{"formula": "Ni5Mo", "sg": "P-62m", "xc": "OFR2", "density of states within about 0.4 eV of the Fermi level [states/eV per atom]": 1.149}
{"formula": "Ca4BiTe2I", "sg": "I4/mmm", "xc": "vdW-DF2", "remark": "doubtful", "hole mass (harmonic mean over directions) [m_e]": 0.416}
{"formula": "AlNb2TaB8", "sg": "P6/mmm", "case": "substitutional Ti impurity at the Ta site (Ti_{Ta}), 1 out of 4", "xc": "AM05", "remark": "doubtful: it includes the strain energy of another functional's geometry", "substitution energy [eV]": -1.42}
{"formula": "Be2CaN2", "sg": "I4/mcm", "xc": "WC", "computed widest gap near the Fermi level [eV]": 2.366, "computed gap between filled and empty levels [eV]": 2.366}
{"formula": "GaAuNi2", "sg": "P4/mmm", "case": "neutral Au antisite on the Ni site (Au_{Ni}), 32 atoms per supercell, pure elements as reference", "xc": "MS1", "remark": "doubtful: it includes the strain energy of another functional's geometry", "formation energy [eV]": 0.27}
{"formula": "V10Si6C", "sg": "P-31m", "case": "substitutional Nb impurity at the vanadium site (Nb_{V}) (site 3 of 3), 1 out of 20", "xc": "r2SCAN+SOC", "substitution energy [eV]": -0.18}
{"formula": "AlIn5As2Sb4", "sg": "Pm", "case": "substitutional Pb impurity at the In site (Pb_{In}) (site 1 of 5), 1 out of 10", "xc": "HSE", "remark": "doubtful: it includes the strain energy of another functional's geometry", "substitution energy [eV]": 1.24}
{"formula": "BaPt2GeBi(100) slab", "sg": "P21/m", "case": "slab thickness = 14.3 Å", "xc": "HISS", "work function [eV]": 3.68}
{"formula": "Al2NiCuAg4Te8", "sg": "C2", "xc": "GGA-PBEsol", "density of states within about 0.4 eV of the Fermi level [states/eV per atom]": 0.585, "energy of mixing from Ag2CuAlTe4 and Ag2NiAlTe4 in the I-4 structure [meV/atom]": -0.917}
{"formula": "YLaAsSb(11-20) slab", "sg": "R3m", "case": "slab thickness = 4.3 Å", "xc": "HSE12s", "computed band gap [eV]": 1.31}
{"formula": "In2Ni2Ca(001) slab", "sg": "C2/m", "case": "slab thickness = 9.7 Å", "xc": "r2SCAN+rVV10", "work function [eV]": 4.11}
{"formula": "Mn2CrSrF8", "sg": "Cmmm", "xc": "LDA", "remark": "not the ground state; doubtful", "hole mass (harmonic mean over directions) [m_e]": 2.986}